SrAuZn3 (space group I4mm), (101) surface, ending in Zn over Zn and Au
functional: r²SCAN
workfunction: 4.0 eV

Mg₂CdSeS₂ (space group Cmc2₁), Se on the S site, in the growth that favours it most
functional: r²SCAN+rVV10 with HSE06 band edges
defect formation energy ΔH_D,q (q = 0, E_F = E_V): -0.10 eV

MgZn₂N₂(011̄1) (space group P3̄m1), N-terminated, with MgZn₂ beneath
functional: r²SCAN
specific surface energy: 1.1 J/m^2

Fe₇Ni (space group Im3̄m), neutral missing Ni atom, Ni-rich
functional: r²SCAN
E_form: 2.4 eV

YWN3 (space group P21/m), interstitial Y
functional: r²SCAN with HSE06 band edges
number of unpaired electrons in the +3 charge state: 0.00
number of unpaired electrons in the +2 charge state: 1
number of unpaired electrons in the 0 charge state: 1

ZrPtAl(101̄0) (space group P6̄2m), Zr-terminated, with Pt beneath
functional: r²SCAN
specific surface energy: 2.1 J/m^2

briartite (Cu₂FeGeS₄), neutral missing S atom, S-rich
functional: r²SCAN
E_form: 2.6 eV

Cu₂CdGeTe₂Se₂ (space group C2), Er substituting for Cd, in the growth that favours it most
functional: r²SCAN+rVV10 with HSE06 band edges
energy of defect formation with the Fermi level at the gap centre: 1.81 eV

Bi₂Te₃ (space group C2/m), self-trapped hole polaron
functional: r²SCAN+rVV10
remark: no self-trapped carrier was found
energy gain upon self-trapping: 0.00 eV

Ca2Pt2Ga (space group C2/c), (001) surface, ending in half a plane of Ga over Ca
functional: r²SCAN
mean surface excess energy per unit area: 1.10 J/m^2
mean direction-averaged surface stress (tensile positive): 1.3 N/m

C4H14MnN8O6 (space group P-1), (121) surface, ending in O over H
functional: r²SCAN+rVV10
sphere-integrated magnetic moment of the topmost manganese atoms: 4.09 Bohr magnetons

LaPt₄In(110) (space group F4̄3m), terminated by half a plane of Pt, with LaPt₂In beneath
functional: r²SCAN
specific surface energy: 1.2 J/m^2

zincblende ZnSe, diffusion of interstitial Al, +3 charge state
functional: r²SCAN
remark: In r2SCAN a form with the displaced host atom further from the guest, or the host further rearranged, lies up to 0.2 eV below the lowest compact form; this method missed its lab check
E_mig for diffusion in three dimensions: 1.51 eV

CuZn2AlS4 (space group I-42m), Ni on Zn's site
functional: r²SCAN with HSE06 band edges
no-phonon line energy for hole trapping by the defect in charge state -1: 1.92 eV
lattice relaxation energy for hole capture by the -1 charge state: 0.19 eV
⟨ħω⟩ (h⁺ capture, initial q = -1): 37 meV
lower limit on the Huang–Rhys factor for hole capture by a center of charge -1: 5.1
crossing-point barrier for nonradiative multiphonon hole capture by the center in charge state -1: 4.00 eV
peak emission energy E_em for hole capture at charge -1 (if radiative): 1.73 eV

SrAlF₅ (space group P2₁/c), S substituting for F, site 4e at 0.22 0.61 0.85, in the growth that favours it most
functional: r²SCAN with HSE06 band edges
remark: further charges may be stable
defect formation energy ΔH_D,q (q = +3, E_F = E_V): -5.85 eV
defect formation energy ΔH_D,q (q = +2, E_F = E_V): -3.99 eV
defect formation energy ΔH_D,q (q = +1, E_F = E_V): -1.09 eV
defect formation energy ΔH_D,q (q = 0, E_F = E_V): 2.76 eV
defect formation energy ΔH_D,q (q = -1, E_F = E_V): 8.16 eV

Ba₃SrNb₂O₉(011̄1) (space group P3̄m1), Ba-terminated, with O beneath, from the bulk band edges
functional: HSE06
conduction band minimum below the vacuum level: 0.3 eV

Ba₈As₅Se(110) (space group I4̄), Se-terminated, with Ba beneath
functional: r²SCAN+rVV10
workfunction: 4.0 eV

double perovskite Ca₃WO₆, missing O atom, site 4e at 0.17 0.18 0.45
functional: r²SCAN with HSE06 band edges
remark: further charges may be stable
number of unpaired electrons in the +2 charge state: 0.00
number of unpaired electrons in the +1 charge state: 1
number of unpaired electrons in the 0 charge state: 0.00

CuCd₂GaSe₄(101) (space group I4̄2m), terminated by half a plane of Cu, with Se beneath
functional: r²SCAN+rVV10
change in distance of the outermost Cu atoms from the slab midplane on relaxation: -1.12 Å

LaAs2 (space group Cc), Ge on As's site, site 4a at 0.31 0.03 0.68, in the growth that favours it most
functional: r²SCAN with HSE06 band edges
defect formation energy ΔH_D,q (q = -1, E_F = E_V): 1.45 eV

ZrGeO₄ (space group I4₁/a), neutral missing Ge atom, Ge-rich
functional: r²SCAN
total magnetic moment change ΔM: 0.0 Bohr magnetons

Cs2PtC2 (space group P-3m1), B on C's site
functional: HSE06
remark: further charges may be stable
acceptor ionization energy (0/1-): 0.91 eV
acceptor level (0/1-) below E_c: 1.02 eV

ordered CdSiAs₁.₅P₀.₅(100) (space group C2), terminated by half a plane of As, with CdSi beneath
functional: r²SCAN
energy separation of unfilled surface states below the conduction-band bottom: 0.36 eV
isotropic surface stress f (tensile positive): 1.3 N/m

La₂ZnPdO₆ (space group P2₁/c), La on the Zn site, in equilibrium with the phases into which the crystal would decompose
functional: r²SCAN with HSE06 band edges
remark: further charges may be stable
energy of defect formation with the Fermi level at the gap centre: 2.03 eV

phenacite-type Ge₃N₄, Ce substituting for Ge, in equilibrium with the phases into which the crystal would decompose
functional: r²SCAN with HSE06 band edges
defect formation energy ΔH_D,q (q = +3, E_F = E_V): 1.61 eV
defect formation energy ΔH_D,q (q = +1, E_F = E_V): 2.10 eV
defect formation energy ΔH_D,q (q = 0, E_F = E_V): 2.65 eV
defect formation energy ΔH_D,q (q = -1, E_F = E_V): 5.92 eV
defect formation energy ΔH_D,q (q = -2, E_F = E_V): 10.27 eV

LaRuSi(001) (space group P4/nmm), La-terminated, with Si beneath
functional: r²SCAN
isotropic surface stress f (tensile positive): 0.6 N/m

Ni₂Ge (space group Pnma), P in dilute solid solution
functional: r²SCAN
remark: it replaces Ge
E_sol at the solubility limit: 0.61 eV
ΔV: -2.0 Å³ per solute atom

ordered Sc₄.₅Al₁.₅N(101̄0) (space group P3̄m1), terminated by half a plane of ScAl, with 2 Sc beneath
functional: r²SCAN
change in distance of the outermost Sc atoms from the slab midplane on relaxation: -0.16 Å
change in distance of the outermost Al atoms from the slab midplane on relaxation: -0.25 Å

Fe0.25Cr0.75 (space group Im-3m), random alloy
functional: r²SCAN
remark: One of its two starts of the spins gave no result, and may have been far lower, so its energies are only upper limits
volume per atom: 13 Å³/atom

ordered Hg₀.₅Zn₀.₅Te (space group P4̄m2), missing Zn atom, in the growth that favours it most
functional: r²SCAN+rVV10 with HSE06 band edges
remark: further charges may be stable
defect formation energy ΔH_D,q (q = +3, E_F = E_V): 1.98 eV
defect formation energy ΔH_D,q (q = +2, E_F = E_V): 1.66 eV
defect formation energy ΔH_D,q (q = +1, E_F = E_V): 1.60 eV
defect formation energy ΔH_D,q (q = 0, E_F = E_V): 1.27 eV
defect formation energy ΔH_D,q (q = -2, E_F = E_V): 1.53 eV

Ca3Au2Ga4 (space group C2/m), (20-1) surface, ending in half a plane of Ca over Au
functional: r²SCAN
isotropic surface stress f (tensile positive): 0.0 N/m

Cr3GeN (space group P-421m), neutral Cr vacancy, site 4e at 0.21 0.71 0.43, Cr-rich
functional: r²SCAN
E_form: 0.6 eV